DFT results

Calculations on a Pca2_1 Hf0.5Zr0.5O2 (010) slab in vacuum (6 cation layers) (polar c axis, layer-by-layer Hf/Zr ordering, 2 adsorbed HF per face per 27 Å² surface unit cell) with r²SCAN+rVV10 (remark: the same calculation in HSE06 missed its lab check; sensitive to the arrangement of H; the k-mesh can miss a band edge) yield an ionisation energy (from the bulk band edge, mean of both faces) of 7.93 eV.

With r²SCAN+rVV10, we obtain for a free-standing (010) film of 6 cation layers cut from polar orthorhombic (Pca21) HfO2 (polar axis c, with 2 × (O replaced by 2 F) on each face per 26 Å² cell) (remark: not checked against measurements; the k-mesh can miss a band edge) an ionisation energy (mean of both faces) of 7.55 eV, an electron affinity (mean of both faces) of 2.82 eV and a calculated band gap (counting any surface states) of 4.7 eV.

With one-shot HSE06 on r²SCAN+rVV10 orbitals and geometries, we obtain for an isolated slab with 8 metal-atom layers built from bulk P21/c ZrO2 in the (-101) orientation (2-by-1 cell, both faces clean) (remark: this method missed its lab check; the k-mesh can miss a band edge) an ionisation energy (from the bulk band edge, mean of both faces) of 7.41 eV.

Calculations on a free-standing rutile (P42/mnm) TiO2(100) slab with 5 cation layers (bare surfaces) with HSE06 on r²SCAN+rVV10 geometries (remark: this method missed its lab check; the k-mesh can miss a band edge) yield an ionisation energy (from the bulk band edge, mean of both faces) of 8.47 eV.

With r²SCAN+rVV10, we obtain for an unsupported (0001) slab of corundum-type α-Al2O3 (space group R-3c) containing 8 cation layers (reference cell for hkl: 4.8 × 4.8 × 13.0 Å, adsorbate loading per face: 1 H2O per 20 Å²) (remark: the same calculation in HSE06 missed its lab check; sensitive to the arrangement of H; the k-mesh can miss a band edge) an ionisation energy (from the bulk band edge, mean of both faces) of 7.81 eV.

With r²SCAN+rVV10, we obtain for an unsupported MgO(100) film (NaCl structure, Fm-3m, 8 cation layers) (2 by 2 cell, each surface having taken up 2 H2O for every 35 Å²) (remark: not checked against measurements; sensitive to the arrangement of H; the k-mesh can miss a band edge) an ionisation energy (mean of both faces) of 5.67 eV, an electron affinity (mean of both faces) of 1.44 eV and a calculated band gap (counting any surface states) of 4.2 eV.